DFT results

Compound	Case	Functional	N↑ − N↓ summed over all Al atoms [electrons]	N↑ − N↓ summed over all B atoms [electrons]	N↑ − N↓ summed over all N atoms [electrons]	N↑ − N↓ summed over all Si atoms [electrons]
wurtzite aluminum nitride	Si–B complex (Si_Al–B_Al), spin-1/2 center with charge 0 and roughly C1 symmetry	PBEsol on HSE06 geometries	0.30	0.42	0.28	0.00